Calculated properties

SiHCl<sub>2</sub>(ads) → SiHCl(ads) + Cl(ads) on the Mo(110) surface by r2SCAN+rVV10//rev-vdW-DF2 (remark: not checked against measurements) -> Δ<sub>r</sub>E for separately adsorbed species -1.22 eV
CHCHCHCHCH(ads) → CHCHCHCHC(ads) + H(ads) on the Co(0001) surface by r2SCAN+rVV10//rev-vdW-DF2 (remark: not checked against measurements) -> Δ<sub>r</sub>E for separately adsorbed species 0.11 eV